First-principles data

MgScGa(101̄0) slab (space group P6̄2m, hexagonal), 18.1 Å thick layer; SG4; DOS within ~0.2 eV of EF 0.562 states/eV per atom
NaBeP(100) slab (space group P4/nmm, tetragonal), 5.6 Å thick layer; DFT-PBEsol; calculated Eg^dir 0.791 eV
Ti₃TaW₄(010) slab (space group Cmm2, orthorhombic), 9.0 Å thick layer; HISS (remark: doubtful: it includes the strain energy of another functional's geometry); surface energy σ 3.02 J m-2
Ca₃MgPd₈ (space group Cm, monoclinic); TM; DOS within ~0.4 eV of EF 0.547 states/eV per atom